First-principles data

We ran r2SCAN meta-GGA on Mg3ZnS2Se2 (space group C2) and found that its avg. distance from Mg to its 4 NNs is 2.509 Å and its avg. distance from Zn to its 4 NNs is 2.412 Å.

When Mg$_3$ZnS$_2$Te$_2$ (space group C2, #5) is calculated with r2SCAN meta-GGA, the avg. distance from Mg to its 4 NNs is 2.625 Å and the avg. distance from Zn to its 4 NNs is 2.513 Å.

We ran HSE06 hybrid DFT on Sr2Ca2MgCdAs2Sb2 (space group Cm) and found that its avg. distance from Mg to its 4 NNs is 2.792 Å and its avg. distance from Cd to its 4 NNs is 2.829 Å.

We ran GGA-PBEsol on MgHg$_3$RhNi (space group C2/m, #12) and found that its avg. distance from Mg to its 4 NNs is 2.668 Å and its avg. distance from Hg to its 4 NNs is 2.682 Å.

When MgZnSi$_2$O$_6$ (space group I222, #23) is calculated with r2SCAN meta-GGA, the avg. distance from Mg to its 4 NNs is 1.927 Å.